DFT results

* RbCl2F (Cm), (010) surface, 4.6 Å film: HISS computed band gap 5.5 eV
* C2 Li1 Na3 O6 (#187): DFT-PBEsol mean electronic relative permittivity 2.326, long-wavelength refractive index (mean over directions) 1.525, birefringence (extraordinary less ordinary index) -0.155
* Cl2 Si1 Sr3(010) (#71), 13.2 Å film: DFT-HSE06 ionization energy 2.0 eV
* Mo2 Te8 V1 W1 (#25): r2SCAN+rVV10 lattice constant a 3.549 Å, lattice constant b 14.07 Å, lattice constant c 6.182 Å